According to RPBE on r2SCAN geometries, Co_Ti at the (0001) I2 stacking fault in Ti (P63/mmc) (remark: not checked against measurements; a lower structure may be missing) has a segregation energy (on the site nearest the fault plane, negative if bound) of -0.061 eV. At the RPBE on r2SCAN geometries level, S_Ru at the (111) CTB in Ru (Fm-3m) (remark: not checked against measurements; the reference site may not be converged; a lower structure may be missing) shows a segregation energy (on the site nearest the fault plane, negative if bound) of 0.237 eV and a segregation energy (on the lowest site near the fault, negative if bound) of -0.073 eV. At the r2SCAN (VASP) level, C-site O at the (111) ISF in C (Fd-3m) (charge 0) (remark: not checked against measurements) shows a segregation energy (on the site nearest the fault plane, negative if bound) of -1.045 eV and a change in the fault energy per 1% of sites (estimated for a dilute random solution) of -100.8 mJ/m².